Computed values

Within r2SCAN, GeBi2Te4 (I-4m2) (remark: doubtful: it includes the strain energy of another functional's geometry) is found to have a heat of formation of -0.05 eV atom⁻¹. In the lab, GeBi2Te4 (R-3m) shows a formation enthalpy of -149.8 kJ/mol (298 K, EMF).
Within PBE+D3(BJ), NbZrHfS$_6$ (P3m1, no. 156) is found to have a heat of formation of -1.46 eV atom⁻¹.
Be3SbBi (Pmm2) was studied in PET-OMat-S (machine-learned potential), where its heat of formation equals 0.42 eV atom⁻¹.
Within PBEsol, HfSi$_3$O$_8$ (Cmmm, no. 65) is found to have a heat of formation of -2.94 eV atom⁻¹.